Computed values

Calculations on RbKZn$_2$F$_6$ (Fm-3m, cubic) with PW91 (remark: doubtful: it includes the strain energy of another functional's geometry) yield an E$_{mix}$ (ref. KZnF$_3$ and RbZnF$_3$, both Pm-3m) of 1.293 meV per atom.